First-principles data

* wurtzite aluminum nitride, (O_N + Si_Al) complex: r²SCAN lowest energy found relative to the nearest-neighbour configuration for defects 3.08 Å apart in charge state +2 -0.64 eV, lowest energy found relative to the nearest-neighbour configuration for defects 3.64 Å apart in charge state +2 -0.67 eV, lowest energy found relative to the nearest-neighbour configuration for defects 4.37 Å apart in charge state +2 -0.72 eV
* α-silicon nitride, Be_Si, crystallographic site 6c, frac. coords. [0.09, 0.83, 0.29]: HSE06 (remark: further charges may be stable) PL FWHM (300 K, electron capture, initial charge -1) 0.72 eV
* CsO₈P₂Sb(0001) surface (P3̄, No. 147), terminated by half a layer of Cs, with O beneath, from the bulk band edges: HSE06 electron affinity 1.41 eV
* terbium tantalate (C2/c, No. 15), Cl_O, Wyckoff site 8f, x = 0.16, y = 0.29, z = 0.66, optimal growth conditions for forming this defect: r2SCAN with HSE06 band edges (remark: further charges may be stable) ΔE_f(q = +1) with the Fermi energy at the VBM -1.66 eV, ΔE_f(q = 0) with the Fermi energy at the VBM 2.59 eV, ΔE_f(q = -1) with the Fermi energy at the VBM 7.36 eV
* monoclinic hafnium oxide, (Ti_Hf + Nᵢ) complex: HSE06 (remark: Ti_Hf–N_i(+5) may not be converged; Ti_Hf–N_i can rearrange into a lower defect; shallow levels aren't counted) q_max (most positive stable charge) 5 e
* GaLi₂Rh (F4̄3m, No. 216), neutral V_Ga, μ_Ga at the Ga-rich limit: r²SCAN energy of formation 2.67 eV
* Al₂CoFe₄ (R3̄m, No. 166), neutral V_Co, μ_Co at the Co-rich limit: r²SCAN defect formation energy without geometry optimisation 1.57 eV, net moment change -0.8 μ_B
* P₂S₇(110) surface (P2₁/c, No. 14), terminated by S (out of PS), with S, S, P (out of PS) and S beneath: r2SCAN+rVV10 tensile surface stress τ averaged over in-plane directions 0.0 N/m